Compound  Space group  System  Method  Remark  Result
In6AlSb7  R3  neutral Sb vacancy (site 3 of 3), 42-atom cell, from the pure elements  DFT-PBEsol  doubtful  formation energy 2.53 eV
YRhNiB2C  I-4m2  neutral Rh-on-Ni antisite, 30-atom cell, from the pure elements  DFT-PBEsol  -  formation energy 0.13 eV
tetragonal TiPtO4 (110)  I41md  13.8 Å slab  DFT-HSE06  -  calculated smallest direct gap 1.921 eV
monoclinic Ba3LaS4 (110)  P2/c  11.1 Å slab  DFT-PBEsol  -  density of states within about 0.2 eV of the Fermi level 0.296 states/eV per atom
trigonal ordered WVS2.5Se1.5  P3m1  neutral missing vanadium atom (Va_V) (next to 6 S), 36-atom supercell, referenced to the pure elements  HSE06+D3(BJ)  doubtful: it includes the strain energy of another functional's geometry  formation energy 6.49 eV
orthorhombic Ag9Cu (110)  Pmmm  9.3 Å slab  DFT-HSE06  doubtful  density of states within about 0.2 eV of the Fermi level 0.355 states/eV per atom
Sr3Ga2P4  C2/c  -  DFT-PBEsol  -  mean electron effective mass 0.36 m_e
monoclinic Ca2Pt2GaSn3  Cm  neutral Ca-on-Pt antisite defect (Ca_Pt) (next to 3 Ca, 2 Ga and 4 Sn), 32-atom host supercell  DFT-PBEsol  -  density of states within about 0.4 eV of the Fermi level 0.382 states/eV per atom
monoclinic CdPbS2  C2/m  -  PET-OMat-S (machine-learned potential)  -  shear modulus (Hill average) 24.11 GPa; Young's modulus (Hill average) 63.52 GPa; Poisson's ratio (Hill average) 0.318; longitudinal speed of sound in a polycrystal 3.684 km/s; transverse speed of sound in a polycrystal 1.905 km/s; elastic Debye temperature 220.2 K
tetragonal Li2BaSiTe4 (100)  I-42m  11.2 Å slab  DFT (LDA)  doubtful: it includes the strain energy of another functional's geometry  surface energy 0.42 J/m2
orthorhombic AuSnInSe3  Cmcm  -  PET-OMat-S (machine-learned potential)  -  shear modulus (Hill average) 15.43 GPa; Young's modulus (Hill average) 40.44 GPa; Poisson's ratio (Hill average) 0.310; longitudinal speed of sound in a polycrystal 2.854 km/s; transverse speed of sound in a polycrystal 1.498 km/s; elastic Debye temperature 166.6 K
hexagonal Ir3Rh (0001)  P63/mmc  6.6 Å slab  MACE-MPA-0 (machine-learned potential)  -  surface energy 2.31 J/m2